Computed values

formula & symmetry & case & method & result \\
\hline
SrCa$_2$TeO$_6$ & R$\bar{3}$ & H substituting for O (HO), 1/18 substitution & r2SCAN+D3(BJ)-ATM & net spin moment of the cell 1 μB; largest spin moment on one atom 0.140 μB \\
α-PbO$_2$ & - & Sc substituting for Pb (ScPb), 1/8 substitution & r2SCAN+rVV10 & net spin moment of the cell 1 μB; largest spin moment on one atom 0.476 μB \\
RhIrB$_2$O$_6$ & R$\bar{3}$ & Pt substituting for Ir (PtIr), 1/4 substitution & PBEsol+SOC & net spin moment of the cell 0.979 μB; largest spin moment on one atom 0.418 μB; largest orbital moment on one atom, in size 0.087 μB \\
H$_2$VO$_3$ & C2/c & Ta substituting for vanadium ($\mathrm{Ta_{V}}$), Ta doping level: 12.5% & rVV10 & net spin moment of the cell 8 μB; largest spin moment on one atom 0.988 μB \\